Simulation summary

β-ZrF$_4$ (100) surface, ligand transfer F* + HCOOH → HCOO* + HF, which hands HCOO to a top Zr atom (originally bonded to 6 F), 1.54 nm² surface cell by r2SCAN+rVV10 (remark: the saddle may be that of another motion) => zero-point correction to the activation barrier from the adsorbed state -0.09 eV, ZPE(TS) − ZPE(separated reactants) -0.01 eV
adsorbate-free TiN(100), reaction WF5* → WF4* + F* (further dissociation; following WF6 → WF5* + F*; the grafted W is bonded to one N of the surface), 1.16 nm² surface cell by r2SCAN+rVV10 (remark: its electronic state is in doubt) => zero-point correction to the activation barrier -0.02 eV, ZPE(final state) − ZPE(initial state) -0.01 eV
otherwise clean (10$\bar{1}$0) surface of GaN subjected to +1.5% strain in the surface plane, reaction CH3* + H* → CH4(g) (recombinative desorption) at two bonded surface atoms (Ga-CH3 and N-H), 1.35 nm² surface cell by r2SCAN+rVV10 => zero-point correction to the activation barrier -0.15 eV, change in the reaction energy on including ZPE, with the products fully separated -0.08 eV
SiO$_2$(101) (α-cristobalite, 4.9 single silanols/nm²), reaction O-W(NtBu)2(NMe2)* + H2O → O-W(NtBu)(NHtBu)(NMe2)(OH)* (addition across a double bond; following O-H* + W(NtBu)2(NMe2)2 → O-W(NtBu)2(NMe2)* + HNMe2; the grafted W is bonded to one O of the surface), 1.63 nm² supercell by r2SCAN+rVV10 => zero-point energy correction to the activation barrier from the adsorbed state -0.09 eV, ΔZPE‡ relative to the separated reactants 0.01 eV, ZPE correction to E$_{ads}$ (before reaction) 0.10 eV, ZPE contribution to the product energy relative to the separated reactants 0.13 eV